First-principles data

The (021) surface of SmBiO4 in C2/c was studied in HSE06, as a correction to r²SCAN (remark: 4f levels left out), where its electron affinity by HSE06 equals 5.08 eV and its ionisation energy by HSE06 equals 7.32 eV.